r2SCAN meta-GGA gives Ag2C3S3 (space group P-1) a mean atomic volume of 17.4 Å³ per atom.